| Formula | Symmetry | Functional | Result |
|---|---|---|---|
| tetragonal CdSc2Zn | P4/mmm, No. 123 | r2SCAN meta-GGA | atomic volume 20 Å^3/atom |
| W2VSi2 | P4/mbm | r²SCAN+SOC | E_f -0.1 eV/atom |